First-principles data

## a-InGaZnO₄ obtained at a quenching rate of 3 K ps⁻¹, O atom (of a hydroxyl; neighbours Zn at 1.94 Å (which has 4 O), In at 2.11 Å (5 O); H at 0.990 Å; 0.99 Å from the defect) at interstitial H (charge +1; as a hydroxyl; nearest metals Zn at 2.5 Å, In at 2.6 Å, Ga at 2.9 Å, Zn at 2.9 Å and Zn at 3.1 Å)
HSE06 on r²SCAN geometries results
remark: such values missed their lab check; a learned potential made the glass; includes a lasting rearrangement of the glass
¹⁷O quadrupole coupling constant (C_Q): -4.68 MHz
EFG tensor asymmetry: 0.50